DFT results

## Cd2ZnSeTe2 in P3m1, +1.5% biaxial strain in the (0001) plane
DFT (r2SCAN) results
strain energy Es: 3.290 meV atom⁻¹
average of the two in-plane principal stresses (tension taken as positive): 1.228 GPa

## BiCl3, two-dimensional crystal, under an in-plane biaxial strain of -1.2%
PBEsol+D3 results
strain energy Es: 1.682 meV atom⁻¹
mean normal membrane stress (tension positive): -0.190 N/m

## CaHBO3 in P21/c, -1% biaxial strain in the (001) plane
DFT (PBE) results
strain energy Es: 1.020 meV atom⁻¹
average of the two in-plane principal stresses (tension taken as positive): -1.288 GPa

## chalcopyrite N2NaP, -2.4% biaxial strain in (001), no Poisson relaxation
DFT (PBEsol) results
strain energy Es: 14.20 meV atom⁻¹
average of the two in-plane principal stresses (tension taken as positive): -8.994 GPa

## SnSi3C4 in P-43m, +0.5% uniaxial strain along [111]
DFT (PBE) results
strain energy Es: 0.370 meV atom⁻¹
uniaxial stress σ (positive in tension): 2.074 GPa

## Co4MnNi3 in P-4m2, #115, (100) biaxial strain, ε = +1.5%
PET-OMat-S (machine-learned potential) results
strain energy Es: 3.190 meV atom⁻¹
average of the two in-plane principal stresses (tension taken as positive): 2.956 GPa

## Mg2O4Si in P-3m1, #164, (10-10) biaxial strain, ε = +3%
PET-OMat-S+D3(BJ) (machine-learned potential) results
strain energy Es: 15.14 meV atom⁻¹
average of the two in-plane principal stresses (tension taken as positive): 7.469 GPa

## ordered Sn0.2Ge0.8Se in Cm, #8, (001) biaxial strain, ε = -1%
MACE-MPA-0 (machine-learned potential) results
strain energy Es: 0.836 meV atom⁻¹
average of the two in-plane principal stresses (tension taken as positive): -0.547 GPa

## HfPtS4 in P2/m, #10, (100) biaxial strain, ε = -1%
PET-OMAD-S+D3(BJ) (machine-learned potential) results
strain energy Es: 1.597 meV atom⁻¹
average of the two in-plane principal stresses (tension taken as positive): -1.423 GPa

## CdGeO6SnZn in R3, #146, shear strain of +5.4% between the [0001] and [1-100] directions
DFT (PBEsol) results
strain energy Es: 2.769 meV atom⁻¹
shearing stress (τ): 1.413 GPa

## AgMo4 in Fmmm, #69, [010] axis strained uniaxially by -1.5%
PET-MAD-S 1.6 (machine-learned potential) results
strain energy Es: 2.420 meV atom⁻¹
uniaxial stress σ (positive in tension): -3.114 GPa

## tetragonal BaO3Ti, (110) biaxial strain, ε = -0.8%
PET-OMat-S+D3(BJ) (machine-learned potential) results
strain energy Es: 1.375 meV atom⁻¹
average of the two in-plane principal stresses (tension taken as positive): -2.148 GPa